rev-vdW-DF2//r2SCAN+rVV10 predicts that the reaction H* + H* → H2(g) (recombinative desorption) at two neighbouring top atoms (N-H and N-H) on hydrogen-terminated InN(000-1) surface (0.75 ML H coverage, 1.30 nm² surface cell) (remark: not checked against measurements; its electronic state is in doubt) has a reaction energy (to the adsorbed products, before desorption) of 4.65 eV and a desorption energy of the gaseous product of 0.06 eV.

HSE06-D3(BJ)//r2SCAN+rVV10 gives the reaction Al (adatom) + Si (top layer) → Al (top layer) + Si (adatom) (an adatom's exchange into the top layer) on clean Si(001)-2×1 (2.36 nm² cell) (remark: not checked against measurements; its electronic state is in doubt) a reaction energy of 0.45 eV.

RPBE//rev-vdW-DF2 gives the reaction Ru(dmpd)2* + O* → Ru(CH3C(CH2)CC(CH2)CH3)(dmpd)* + OH* on Ru(10-11) (dmpd: 2,4-dimethylpentadienyl) (remark: this method puts whole depositions too far uphill; close to its periodic image, so may depend on the cell's size) a reaction energy (each species adsorbed separately) of -1.91 eV.

HSE06-D3(BJ)//r2SCAN+rVV10 with a ωB97M-V cluster correction gives the etch step (*O)3Si(OH) + HF(g) → (*O)2SiF(OH) + *OH (HF breaking the Si-O back bond, with a neighbouring group of the surface as the proton's relay) on SiO2 (amorphous, free surface OH: 1.4 nm⁻²) (Si center with Si-O distances of 1.62, 1.64, 1.64 and 1.66 Å before reaction, 1.64 Å bond cleaved, 1.45 nm² simulation cell) (remark: not checked against measurements; one patch of a glass that a learned potential made; one site of one small amorphous model; other bonds change too; the surface is metastable, as it has a lower form) a reaction energy (from the separated reactants to the product) of -1.06 eV.

optB88-vdW//rev-vdW-DF2 predicts that the reaction Hf(N(CH3)2)2(NH3)(Cp)* → Hf(N(CH3)2)2(Cp)* + NH3* on Hf/N-terminated HfN(100) (remark: this method puts whole depositions too far uphill) has a reaction energy (each species adsorbed separately) of -0.90 eV.

rev-vdW-DF2 gives the reaction Ni(Me-amd)2* + O* → Ni(Me-amd)* + CH3NC(CH3)(O)NCH3* on Ni(111) (Me-amd: N,N'-dimethylacetamidinate) (remark: this method puts whole depositions too far uphill) a reaction energy (each species adsorbed separately) of 1.55 eV.

RPBE//rev-vdW-DF2 predicts that the reaction CHC* → CH* + C* on Si-terminated HfSi(210) (axes b < c < a) (remark: not checked against measurements; the surface itself rearranges) has a reaction energy (each species adsorbed separately) of 0.42 eV.

r2SCAN+rVV10 predicts that the etch step (*O)(*Si)(*SiCl)SiCl + Cl(g) → (*Si)(*SiCl)SiCl2 + *O• (Cl• breaking the Si-O back bond, from the Si side; O inserted in one of its back bonds) on Si(100)-(2×1), with one Cl on each dimer atom (1.18 nm² cell) (remark: not checked against measurements; other bonds change too; without the halogen atom's spin-orbit coupling) has a reaction energy (from the separated reactants to the product) of -0.95 eV.

RPBE//rev-vdW-DF2 gives the surface reaction CH2CC(O)O(ads) + O(ads) → CHCC(O)O(ads) + OH(ads) on Ir(100) (remark: not checked against measurements) a reaction energy (each species adsorbed separately) of -0.22 eV.

ωB97M-V//r2SCAN+rVV10 gives the reaction N-AlEt2* + NH2 → N-AlEt(NH2)* + Et (ligand's substitution by a radical; following N-H* + AlEt3 → N-AlEt2* + C2H6; the grafted Al is bonded to one N and one NH2 of the surface) on AlN(10-10), outermost Al atoms each bonded to one NH2, outermost N atoms each bonded to one H (0.93 nm² surface cell) (remark: not checked against measurements) a reaction energy (from the separated reactants to the separated products) of -1.51 eV.

PBE0-D3(BJ) on r2SCAN+rVV10 geometries predicts that the reaction Se-Se + HCl → Se-Cl + H-Se of one molecule with one Se-Se bond in a-GeSe2 (lowest-lying among such bonds considered) (remark: the same calculation in r2SCAN+rVV10 missed its lab check on reaction energies; a learned potential made the glass; the attacked bond doesn't fully break) has a reaction energy (from the free gas and the empty glass, negative if favourable) of 0.17 eV.

rev-vdW-DF2//r2SCAN+rVV10 predicts that the reaction O-H* + WF6 → O-WF5* + HF (first ligand exchange) on hydroxylated rutile-phase SnO2(110) bearing 4.7 terminal and 4.7 bridging OH groups per nm² (1.29 nm² surface cell) (remark: not checked against measurements; sensitive to the slab's thickness) has a reaction energy (from the separated reactants to the separated products) of 0.10 eV, a reaction energy (from the separated reactants to the separated products, at the best site found) of -0.26 eV, a reaction energy (from the separated reactants to the adsorbed products, before desorption) of -0.48 eV and a desorption energy of the gaseous product of 0.58 eV.

r2SCAN+rVV10//rev-vdW-DF2 predicts that HCN* dissociation to CN* and H* on the Al/Co-terminated CoAl(110) surface at a preadsorbed Al coverage of 14.3 nm⁻² (surface cell area 0.91 nm²) (remark: not checked against measurements; the slab's lower magnetic state isn't used) has a reaction energy (each species adsorbed separately) of -0.09 eV.

optB88-vdW//rev-vdW-DF2 predicts that the H2O* + O* → 2 OH* step on the (211) surface of Rh, precovered with 7.5 O per nm² (surface cell area 1.07 nm²) (remark: not checked against measurements) has a reaction energy (each species adsorbed separately) of -0.71 eV.

optB88-vdW//rev-vdW-DF2 predicts that HCHO* → CH2* + O* on Mo(110) precovered with 6.2 Br/nm² (surface cell area 1.12 nm²) (remark: not checked against measurements) has a reaction energy (each species adsorbed separately) of -1.82 eV.

RPBE//rev-vdW-DF2 gives the reaction SiH2Cl2* → SiHCl2* + H* on Si-terminated PtSi(011) (axes b < a < c) precovered with 17.7 Pt per nm² (1.58 nm² cell) (remark: not checked against measurements; an adsorbed state may be short-lived; it may split as it lands) a reaction energy (each species adsorbed separately) of -1.24 eV.